individual bismuth adatom on the surface of monolayer 1T-ZrS$_{2}$ | r²SCAN+rVV10 | distance to the nearest S atom (at its lowest site): 2.53 Å | height above the clean surface's outermost atom (at its lowest site): 2.00 Å | Bader charge (at its lowest site): 0.44 e | magnitude of its Hirshfeld spin moment (at its lowest site): 0.85 μB